According to r2SCAN, the (001) surface of Zr5MnZn4 (space group P4/mmm) (ending in Zr over Mn) has a WF of 3.47 eV.